DFT results

Q: What does r2SCAN on HSE06 geometries give for a pair made of tungsten at the hafnium position and scandium at the hafnium position in monoclinic HfO₂ [P2₁/c, monoclinic] (charge 0, spin 1/2, about C1 symmetry, nucleus: W with 7 O at 1.90 to 2.22 Å, part of the defect and with the most spin)?
A: The site spin magnetisation (Voronoi-cell integration) is 0.745 electrons.